Crystal  Case  Functional  Remark  Lower limit of the log10 uptake rate ratio (H-terminated Si/SiOCH) at 250 °C  Lower limit of the log10 uptake rate ratio (H-terminated Si/SiOCH) at 400 °C  Lower limit of the log10 uptake rate ratio (H-terminated Si/SiOCH) at 550 °C  Upper bound on log10 of the ratio of the uptake rate on H-terminated Si to that on SiOCH at 250 °C  Upper bound on log10 of the ratio of the uptake rate on H-terminated Si to that on SiOCH at 400 °C  Upper bound on log10 of the ratio of the uptake rate on H-terminated Si to that on SiOCH at 550 °C
Si(100)-(2×1), with one H on each dimer atom versus methylated amorphous SiO2 (a model of SiOCH), with 2.8 Si-CH3 and 1.4 OH per nm²  initial uptake of Si2Cl6 after the inhibitor (dimethylamino)trimethylsilane (100 Pa; a layer with a one-molecule gap in each cell wherever it stays, which leaves SiOCH with none), gas-phase precursor at a pressure of 10 Pa  transition-state theory on HSE06-D3(BJ)//r2SCAN+rVV10 (no better than guessing on published processes)  r2SCAN+rVV10 missed its lab check on sticking probabilities; first steps on ideal surfaces, not a film's selectivity; one patch of a glass that a learned potential made; the limits are for a further step that takes 1 s or no time; the slab may have a lower form; this approach missed its lab check on selectivity  -8.2  -6.1  -4.7  -5.1  -3.7  -2.7